DFT results

Calculations on v_O-Cu_Zn in B4 ZnO (total magnetic moment 0 μB for q = +1 and 1 μB for q = 0) with DD-r2SCAN (remark: one charge is never the lowest (negative U)) yield a mass-weighted displacement ΔQ between charge states +1 and 0 of 11.09 amu^½ Å and a maximum atomic displacement between charge states +1 and 0 of 0.75 Å.

Calculations on an O atom (bonded to 2 In and 2 Ga; to 1 In and 2 Ga without the defect; 3.89 Å from the defect) at interstitial H (charge +1; as a hydroxyl; nearest metals Ga at 2.5 Å, In at 2.5 Å, Ga at 2.7 Å, In at 2.7 Å and Ga at 3.0 Å) in amorphous In-Ga-O with In:Ga = 3:1 with r²SCAN (remark: not checked against measurements; a learned potential made the glass; includes a lasting rearrangement of the glass; without the cell's charged background, about 0.2 eV higher per unit of positive charge; with the core hole its sign may differ) yield an initial-state O 1s core-level binding energy shift relative to the O average in the defect-free film of 0.12 eV and an O 1s BE shift (initial state only, same atom, defective minus pristine) of -0.16 eV.

With r²SCAN, we obtain for N_O-Al_Hf in polar orthorhombic HfO₂ (No. 29) (charge +3, at a 3-fold site of O, C1 symmetry, local vibrational mode: the highest of 2) (remark: its lab check passed, but had no case like this) a harmonic wavenumber of 1163 1/cm, a harmonic wavenumber after ¹⁴N → ¹⁵N isotopic substitution at the defect N atom of 1140 1/cm and a harmonic vibrational frequency with ¹⁸O substituted for ¹⁶O at an O site 1.34 Å from the defect N atom of 1146 1/cm.

With RPBE//r2SCAN+rVV10, we obtain for the reaction B-O-H* + Sn(NMe2)4 → B-O-Sn(NMe2)3* + HNMe2 (next cycle's ligand exchange; following O-H* + BCl3 → O-BCl2* + HCl and then O-BCl2* + H2O → O-BCl(OH)* + HCl and then O-BCl(OH)* + H2O → O-B(OH)2* + HCl; the grafted B is bonded to one O of the surface) on α-cristobalite SiO2(101) with 4.9 single silanols per nm² (1.63 nm² cell) (remark: not checked against measurements) a reactant adsorption energy (negative if bound) of 0.07 eV, a final-state energy with the by-product desorbed, referenced to the isolated reactants of -0.10 eV, a reaction energy at the best site found, after byproduct desorption and relative to the separated reactants of -0.55 eV, an energy change on going from infinitely separated reactants to surface-bound products, before any desorb of -0.48 eV and an energy required to desorb the gaseous product of 0.38 eV.